Calculated properties

We ran PBEsol + non-self-consistent spin-orbit coupling on rescaled r2SCAN geometries on a free-standing 0.55 nm thick (100) film of IrSi (Pnma) (6 atomic layers, both faces Si-terminated and cut 1.00 Å above the next Ir layer, 300 K, current along [001]) (remark: not checked against measurements; very sensitive to the Fermi level) and found that its Sharvin conductance per unit width with EF shifted by +0.1 eV is 5.01 G₀/nm.

We ran r2SCAN meta-GGA on Pt on Sn's site in rutile SnO2 (P42/mnm) (net spin 1 μB at charge +1 and 0 μB at charge 0) (remark: such values missed their lab check) and found that its free-to-bound emission linewidth at 0 K (electron capture in charge state +1) is 0.46 eV.

We ran ωB97M-V//r2SCAN+rVV10 on the reaction Cl* + H* → HCl(g) (recombinative desorption) at two top atoms that face each other across a trough (Ga-Cl and Sb-H) on otherwise clean (110)-oriented GaSb surface (surface supercell of 1.58 nm²) (remark: r2SCAN+rVV10 missed its lab check on barriers) and found that its forward reaction barrier, Ea,fwd is 0.75 eV, its reverse barrier from the adsorbed products is 0.25 eV and its max(Ej − Ei) over all states i and later states j of the reaction path, including the desorbed state is 0.90 eV.

When gaseous Mg(OH)(hfac)⁺ (doublet, cation of: (hexafluoroacetylacetonato)(hydroxo)magnesium) is calculated with ωB97X-D3(BJ), the distance from the Mg centre to the nearest ligand O atom is 1.727 angstrom, the largest Mg–O separation between centre and ligand is 2.049 angstrom, the min ∠O-Mg-O is 84 deg and the largest angle subtended at Mg by two O atoms is 138 deg.

We ran r2SCAN meta-GGA on Mn on Si's site at the 90° Shockley partial in Si (Fd-3m) (Burgers vector 1/6⟨112⟩, line along ⟨110⟩, glide plane (111), core structure: glide set, with the single-period reconstruction, one defect per 15.4 Å of line) (remark: not checked against measurements) and found that its (0/-1) transition level above the bulk valence band maximum for the defect at the dislocation core is 0.48 eV, its charge transition level ε(+1/0) in the bulk, relative to the VBM is 0.17 eV and its charge transition level ε(0/-1) in the bulk, relative to the VBM is 0.51 eV.

When the band of the antisymmetric deformation of CH3 bonded to C (the higher in wavenumber of 2 such; 2 modes per cell) at the reacting site after the step ZnEt2 → ZnEt* + Et* on bare Mo(110) (1.1 nm² cell) is calculated with rev-vdW-DF2 (remark: not checked against measurements; the product may have lower forms), the infrared intensity per cell for polarization perpendicular to the surface is 0.7 km/mol.

We ran ωB97M-V/SMD//B3LYP-D4 on the aqueous cleavage of the Y-O bond of Y(OH)2(H2O)-OY(OH)2(H2O) (a cluster model of Y2O3) by water (3 further explicit waters, in pure water, hydrolysis) (remark: this method missed its lab check; includes the metal's uptake of water; the metal may hold too few waters; forms with a further bridge, which can be much lower, were left out) and found that its electronic activation energy ΔE‡ for breaking the Y–O bond, referenced to infinitely separated reactants is -108.2 kJ mol⁻¹ and its electronic energy of the product complex relative to the isolated reactants is -106.5 kJ mol⁻¹.

When an ordered monolayer of the alcohol C12H26O (R-OH → RO* + H*, R = dodecyl, H* on a surface anion) on bare wurtzite ZnO(10-10) is calculated with r2SCAN+rVV10 on rev-vdW-DF2 geometries (remark: not checked against measurements; a small difference, which magnifies errors; at one density or more, protons moved, so the layer isn't quite the equation's product), the ΔE_rxn per additional molecule for a coverage change from 2.98 to 3.98 nm⁻² (exothermic if negative) is -2.4 eV and the ΔE_rxn per additional molecule for a coverage change from 3.98 to 4.47 nm⁻² (exothermic if negative) is -2.0 eV.

When the reaction Ge-Ge + H2S → Ge-SH + H-Ge of one molecule with one Ge-Ge bond in a-GeSe (for cleavage of one 2.59 Å bond chosen for its low TS energy, with attack on Ge bound to 3 Se and 1 Ge, the leaving-group Ge joined to 2 Se and 2 Ge at 95°, 100° and 168° to the cleaved bond) is calculated with transition-state theory on r2SCAN+rVV10 (remark: not checked against measurements; a learned potential made the glass; other bonds change too; a higher saddle may lie on the way; no tunnelling or back reaction), the log10 of the pre-exponential factor in s⁻¹ at 25 °C, including the zero-point contribution is 13.8, the log10(k/s⁻¹) at 400 °C, with the molecule already next to the bond is 5.1, the log10 per-bond rate (s⁻¹, equilibrated with 1 bar of gas, 400 °C) is -3.8, the log10 of the pre-exponential factor in s⁻¹ at 400 °C, including the zero-point contribution is 12.9, the log10(k/s⁻¹) at 900 °C, with the molecule already next to the bond is 8.2 and the log10 per-bond rate (s⁻¹, equilibrated with 1 bar of gas, 900 °C) is 0.0.

When TiTaN2 (I41/amd) is calculated with r2SCAN meta-GGA, the clamped-ion bulk modulus under uniform strain is 323 GPa.

We ran r2SCAN+rVV10 on an isolated slab with 6 metal-atom layers built from bulk ferroelectric Pca21 Hf0.5Zr0.5O2 in the (100) orientation (polar axis c, Hf and Zr in alternate planes, 1×2 cell, bare, doped with 1 Ge for Hf per 51 Å² cell, dopants in the outermost cation layer at the face with the lower vacuum level before doping) (remark: not checked against measurements; the doped film is only metastable) and found that its mean bond-vector displacement upon doping in cation plane 1, counted from the undoped film's higher-vacuum-level face is 0.01 angstrom, its mean bond-vector displacement upon doping in cation plane 2, counted from the undoped film's higher-vacuum-level face is 0.01 angstrom, its mean bond-vector displacement upon doping in cation plane 3, counted from the undoped film's higher-vacuum-level face is 0.02 angstrom, its mean bond-vector displacement upon doping in cation plane 4, counted from the undoped film's higher-vacuum-level face is 0.04 angstrom, its mean bond-vector displacement upon doping in cation plane 5, counted from the undoped film's higher-vacuum-level face is 0.16 angstrom and its mean bond-vector displacement upon doping in cation plane 6, counted from the undoped film's higher-vacuum-level face is 0.22 angstrom.

We ran r2SCAN+rVV10 on a short-circuited metal-insulator-metal stack (metal: W(110), insulator: wurtzite AlN(0001)) (8 cation planes thick, bcc W strained to fit the film, abrupt single-domain model, polarized from bottom to top, with one N vacancy in the layer of cation plane 6 from the bottom, one per 42 Å², neutral cell, planes counted from the interface that the polarization points away from) (remark: not checked against measurements) and found that its layer-resolved density of states at EF for cation layer 7 is 0.0044 per eV per cation and its layer-resolved density of states at EF for cation layer 8 is 0.020 per eV per cation.